Compound, Space group, Case, Functional, Remark, Result
molybdenum disulphide (MoS2), "P6_3/mmc, hexagonal", "2H, uniaxial tensile stress along [10-10]", r2SCAN+rVV10, -, frequency of the softest non-translational phonon mode in a small supercell under 22.5% tensile strain (negative values denote imaginary modes) 0.56 THz
AlAs, F-43m, "under a constant hydrostatic tension of 2 GPa, in tension along [100], other stresses relaxed, stress and strain counted from the hydrostatic state", r2SCAN, -, frequency of the softest non-translational phonon mode in a small supercell under 30% tensile strain (negative values denote imaginary modes) 1.97 THz
niobium trialuminide (NbAl3), "I4/mmm, tetragonal", "D0₂₂, ideal shear in the (010)[100] system, relaxed (other stresses zero)", r2SCAN, -, "lowest vibrational frequency of a small supercell strained 24.5% in shear (rigid translations removed, imaginary shown as negative) 0.99 THz"
tantalum trialuminide (TaAl3), "I4/mmm, tetragonal", "D0₂₂ lattice strained normal to the (001) plane, in-plane lattice parameters held fixed", r2SCAN, past the first instability in r2SCAN, frequency of the softest non-translational phonon mode in a small supercell under 18% tensile strain (negative values denote imaginary modes) -1.42 THz; frequency of the softest non-translational phonon mode in a small supercell under 21% tensile strain (negative values denote imaginary modes) -2.12 THz
barium fluoride (BaF2), "Fm-3m, cubic", "fluorite phase, (001)[110] shear deformation with the remaining strain components free to relax", r2SCAN, -, "lowest vibrational frequency of a small supercell strained 14% in shear (rigid translations removed, imaginary shown as negative) 1.81 THz; lowest vibrational frequency of a small supercell strained 21% in shear (rigid translations removed, imaginary shown as negative) 1.04 THz"
Al3Ru2, "I4/mmm, tetragonal", "Os2Al3 structure, sheared on the (010) plane in the [100] direction, all other stresses zero", r2SCAN, past the first instability in r2SCAN, "lowest vibrational frequency of a small supercell strained 24.5% in shear (rigid translations removed, imaginary shown as negative) -1.71 THz; lowest vibrational frequency of a small supercell strained 28% in shear (rigid translations removed, imaginary shown as negative) -3.12 THz"